{"compound": "Sc₃Co₂Ag₃", "space_group": "#189", "method": "PBEsol", "density of states within about 0.2 eV of the Fermi level [states/eV per atom]": 0.630, "shear modulus (Hill average) [GPa]": 38.55, "Young's modulus (Hill average) [GPa]": 103.4, "elastic constant C11 [GPa]": 176.3, "elastic constant C12 [GPa]": 86.72, "elastic constant C13 [GPa]": 87.27}